Calculated properties

Q: What does DFT (r2SCAN) give for the (001) surface of PdAuF4 (C2/c) (ending in F over PdF2)?
A: The work function φ is 7.2 eV.

Q: What does DFT (r2SCAN) give for the (110) surface of In7Pd3 (Im-3m, no. 229) (terminated by a half layer of In, with Pd beneath)?
A: The work function φ is 4.1 eV.

Q: What does DFT (r2SCAN) give for the (1-21) surface of NiCu4Si2S7 (P1, no. 1) (terminated by 2 S (out of 7 S), with Cu4NiSi2 beneath)?
A: The work function φ is 6.6 eV.

Task: estimate the DFT (r2SCAN) result for the (001) surface of eta-Ta2N3 (Ta-terminated, with N beneath).
Answer: work function φ 3.9 eV

Q: What does DFT (r2SCAN) give for the (10-11) surface of Li2IrSi3 (P63/mmc) (ending in Li over Si (out of LiSi) and Ir)?
A: The work function φ is 3.9 eV.

Q: What does DFT (r2SCAN) give for the (100) surface of Al8Fe4Gd (I4/mmm, no. 139) (GdAl4-terminated, with Al beneath)?
A: The work function φ is 4.2 eV.

Q: What does DFT (r2SCAN) give for the (001) surface of In8IrSr2 (P4/mmm, no. 123) (SrIn-terminated, with 2 In beneath)?
A: The work function φ is 2.9 eV.

Task: estimate the DFT (r2SCAN) result for the (001) surface of Ga2PtLaGe (I4mm, no. 107) (terminated by a half layer of La, with Pt beneath).
Answer: work function φ 2.8 eV

Task: estimate the r2SCAN+rVV10 result for the (10-10) surface of AuEuSb (P63/mmc, no. 194) (terminated by a half layer of Eu, with AuSb beneath).
Answer: work function φ 2.1 eV

Q: What does DFT (r2SCAN) give for the (0001) surface of μ-Fe6Ta7 (terminated by 3 Fe, with Ta beneath)?
A: The work function φ is 4.8 eV.

Q: What does DFT (r2SCAN) give for the (001) surface of Ga2PdTm (Cmcm, no. 63) (Ga-terminated, with TmPd beneath)?
A: The work function φ is 4.1 eV.

Q: What does DFT (r2SCAN) give for the (001) surface of Cr5UP3 (P21/m, no. 11) (U-terminated, with Cr beneath)?
A: The work function φ is 2.9 eV.